DFT results

The (001) surface of YInO3 (space group Pnma) (8.2 Å film) was studied in SG4, where its ionization potential equals 5.8 eV. Within PBEsol, a (0 0 1)-oriented surface of tetragonal Pb3SeTe2 (space group P4/nmm, no. 129) (18.8 Å film) is found to have an ionization potential of 4.5 eV. Within LDA, a (0 1 0)-oriented surface of monoclinic Li3SbO4 (lithium orthoantimonate) (space group P2/c, no. 13) (12.2 Å film) is found to have an ionization potential of 6.2 eV. Within r2SCAN, a (1 0 0)-oriented surface of tetragonal Cd4HgTe5 (space group I-4m2, no. 119) (6.9 Å film) is found to have an ionization potential of 5.4 eV. Within MGGAC, a (0 0 1)-oriented surface of monoclinic BaTeSe2 (space group C2/c, no. 15) (7.2 Å film) is found to have an ionization potential of 5.2 eV. A (0 0 1)-oriented surface of monoclinic CsTiTe2 (space group C2/c, no. 15) (8.8 Å film) was studied in r2SCAN, where its ionization potential equals 4.5 eV. A (11-20)-oriented film of ScInS2 (about 7 Å thick (on the ordered crystal's own axes), with Te for the outermost S) was studied in LDA, where its ionization potential equals 4.9 eV. Within SOGGA, a (0 1 0)-oriented surface of rhombohedral Pb5S3Te2 (space group R-3m, no. 166) (8.7 Å film) is found to have an ionization potential of 4.6 eV. A (10-10)-oriented surface of trigonal Zn6Se5Te (space group P31m, no. 157) (18.1 Å film) was studied in OFR2, where its ionization potential equals 5.5 eV. Within r2SCAN, a (11-20)-oriented surface of rhombohedral In5N2PAs2 (space group R3m, no. 160) (3.9 Å film) is found to have an ionization potential of 5.4 eV. A sheet of Mo2Te2SeS was studied in r2SCAN (remark: doubtful), where its ionization potential equals 5.3 eV. A (0 0 1)-oriented surface of scheelite-type lutetium(III) phosphate (13.7 Å film) was studied in HISS, where its ionization potential equals 9.2 eV. Within PBEsol+D3(BJ), the (11-20) surface of GaBAs2 (space group P3m1) (3.7 Å film) is found to have an ionization potential of 5.3 eV. A (1 1 0)-oriented surface of tetragonal La2Ni2O5 (space group P4_2/m, no. 84) (9.3 Å film) was studied in HSE06, where its ionization potential equals 3.8 eV. Within HSE06, a (0 0 1)-oriented surface of orthorhombic KCuS (space group Pnma, no. 62) (12.4 Å film) is found to have an ionization potential of 4.6 eV. A (11-20)-oriented surface of hexagonal AgAuAl2O4 (space group P-6m2, no. 187) (4.3 Å film) was studied in PBEsol, where its ionization potential equals 4.5 eV. Within r2SCAN, S substituting for O (1-fold site) in a sheet of ZrW2O8 (1 in 24) (remark: doubtful) is found to have an ionization potential of 8.2 eV. A sheet of AuCoF6 (space group P-1) (3 layers) was studied in r2SCAN+rVV10, where its ionization potential equals 8.7 eV. A (10-11)-oriented surface of trigonal UBi2O6 (space group P-3m1, no. 164) (9.5 Å film) was studied in PBEsol, where its ionization potential equals 6.1 eV. The (010) surface of Mg3ZnO4 (space group Cm) (4.9 Å film) was studied in r2SCAN, where its ionization potential equals 5.7 eV. The (010) surface of Cs2Se (space group Fdd2) (19.2 Å film) was studied in PBEsol, where its ionization potential equals 2.6 eV. Within r2SCAN, the (010) surface of AgCdInS3 (space group Cm) (4.1 Å film) is found to have an ionization potential of 5.9 eV. A (0 1 0)-oriented surface of lithium azide (LiN3) (space group C2/m, no. 12) (11.5 Å film) was studied in PBEsol+D3(BJ), where its ionization potential equals 5.8 eV. A (11-20)-oriented surface of trigonal RbMgCrBr6 (space group P312, no. 149) (10.0 Å film) was studied in PBEsol, where its ionization potential equals 6.2 eV.